DFT results

Calculations on cubic La4RhZn (F-43m) with r²SCAN yield a shortest La–Rh distance of 2.91 Å, a Zn–Zn nearest-neighbor distance of 2.99 Å and a shortest La–Zn distance of 3.49 Å.

With r2SCAN+rVV10, we obtain for orthorhombic RbAgPuS3 (Cmcm) an avg. Bader vol. (Rb) of 27.2 Å³, an avg. Bader vol. (Ag) of 19.3 Å³, an avg. Bader vol. (Pu) of 18.8 Å³ and an avg. Bader vol. (S) of 29.2 Å³.

Calculations on Cd(VO)2(PO4)2 (P21/c) with HSE yield a max. abs. magnetic moment per V atom (within atomic spheres) of 0.73 μB and a max. abs. magnetic moment per O atom (within atomic spheres) of 0.11 μB.

Calculations on tetragonal Sc2NiAu3 (P4mm) with r²SCAN yield a mean net atomic charge of Sc from Bader analysis of 1.65 e, a mean net atomic charge of Ni from Bader analysis of -0.47 e and a mean net atomic charge of Au from Bader analysis of -0.94 e.